Computed values

Calculations on a complex of a C vacancy and a Si-on-C antisite in 4H-SiC (4H polytype, charge +1, spin 1/2, on the quasi-cubic site of C and the quasi-cubic site of C, about C1 symmetry, nucleus: Si with 3 C at 1.84 to 1.88 Å, with the most spin) with r2SCAN on HSE06 geometries yield a net spin within the atom's Voronoi cell of 0.223 electrons. Calculations on a complex of a substitutional Zn atom and a substitutional Ge atom in Si-I (charge 0, spin 1, about Cs symmetry, nucleus: Si with 1 Zn at 2.33 Å and 3 Si at 2.34 Å, 3.98 Å from the atom with the most spin) with PBEsol on HSE06 geometries (remark: the ground state is unsure) yield a net spin within the atom's Voronoi cell of 0.019 electrons. Calculations on Fe on Si's site in beta-Si3N4 [P63/m] (charge -1, spin 5/2, about Cs symmetry, nucleus: Si with 4 N at 1.68 to 1.75 Å, 3.01 Å from the atom with the most spin, mean of 3 alike) with r2SCAN on HSE06 geometries yield a net spin within the atom's Voronoi cell of 0.016 electrons. Calculations on an interstitial W atom in m-HfO2 (charge +1, spin 1/2, about C1 symmetry, nucleus: W with 6 O at 2.09 to 2.21 Å and 4 Hf at 2.59 to 2.84 Å, part of the defect and with the most spin) with DD-PBE0 on HSE06 geometries yield a net spin within the atom's Voronoi cell of 0.688 electrons. With HSE, we obtain for an oxygen divacancy in alpha-quartz SiO2 (charge +1, spin 1/2, about C1 symmetry, nucleus: Si with 3 O at 1.62 to 1.64 Å and 1 Si at 2.41 Å, 2.41 Å from the atom with the most spin) (remark: this charge is never the stable one) a net spin within the atom's Voronoi cell of 0.119 electrons, an atomic s spin population ρs (PAW sphere) of 0.031 electrons, a spin-up minus spin-down p occupation in the atom's PAW sphere of 0.036 electrons and a d-orbital spin population in the atom's PAW sphere of 0.005 electrons.